First-principles data

Q: What does ωB97X-D3(BJ) give for the gas-phase insertion reaction of GeH$_{2}$ with Ta(CH$_{3}$)$_{3}$Cl$_{2}$ giving Ta(GeH$_{2}$CH$_{3}$)(CH$_{3}$)$_{2}$Cl$_{2}$?
A: The separation in the product of the tantalum and carbon atoms whose bond was cleaved is 3.96 Å, the Mayer bond order (MBO) of the cleaved Ta–C bond in the product is 0.00, the distance between the newly bonded Ta and Ge atoms in the product is 2.65 Å, the Ta-Ge Mayer BO (bond formed, product) is 0.99, the distance between the newly bonded Ge and C atoms in the product is 1.96 Å and the Ge-C Mayer BO (bond formed, product) is 1.07.

Task: estimate the ωB97X-D3(BJ) result for the vapor-phase conversion of Ta(CH$_{3}$)Cl$_{4}$ and Al(CH$_{3}$)$_{3}$ into Ta(CH$_{3}$)$_{2}$Cl$_{3}$ and Al(CH$_{3}$)$_{2}$Cl by exchange of ligands.
Answer: r(Ta–C) for the bond formed in the first product 2.14 Å, Mayer bond order of the new Ta-C bond in the first product 1.11, Hirshfeld atomic charge of tantalum in product 1 0.65 e, Al-Cl distance (new bond, second product) 2.11 Å, MBO of the newly formed Al–Cl bond in product 2 1.14 and Al Hirshfeld charge (product 2) 0.58 e